First-principles data

Crystal & Space group & System & Method & Remark & Result \\
\hline
Ti$_4$ZnInC$_2$ & P-6m2 & - & DFT-r2SCAN & - & cell volume per atom 14.4 Å3/atom \\
Ag$_2$CdSnSe$_3$S & Pm & - & HISS & - & electron effective mass 0.16 m₀ \\
Sr$_2$Cu & I4/mcm & lattice parameters set to Sr$_2$Au values & DFT-HSE06 & - & calculated E$_{gap}$ 0.00 eV \\
AlAs$_3$BIn & No. 156 & - & DFT-HSE06 & - & cell volume per atom 21.5 Å3/atom \\
ZnCd3Te4 & P3m1 & - & DFT-PBEsol & - & electron effective mass 0.07 m₀ \\
Sc$_2$ZrPdCu$_2$Al$_3$ & Amm2 & - & DFT-r2SCAN & - & λ$_e$-ph 0.530; conduction-electron mean free path at 300 K 3.044 nm \\
BiInSb$_2$S$_6$ & Cm & - & rVV10 & - & bulk modulus B$_0$ 36 GPa \\
AgMgBO$_3$ & P-1 & - & DFT-r2SCAN & doubtful & orientationally averaged effective hole mass (harmonic average) 2.377 m₀ \\
SrCaBr4 & Cmmm & on the lattice of SrCaCl4 & DFT-r2SCAN & - & nearest-neighbor distance averaged over all atoms 2.767 Å; average nearest-neighbor distance at the 3-coordinate Br site 2.826 Å \\
Ba$_3$MgAg$_2$ & P4/mmm & - & AM05 & - & cell volume per atom 33.7 Å3/atom \\
alpha-PbO2-type germanium(IV) oxide & - & +1.5% equibiaxial strain in (001), other strain components zero & rigid-ion Morse (force field) & - & strain-induced change in total energy 7.334 meV per atom; average in-plane stress (tensile positive) 7.969 GPa \\
In$_4$Al$_4$NAs$_7$ & R3m & - & DFT-r2SCAN & - & unit-cell parameter a 4.071 Å; c 79.69 Å; density ρ 4.814 g cm⁻³; nearest-neighbor distance averaged over all atoms 2.409 Å \\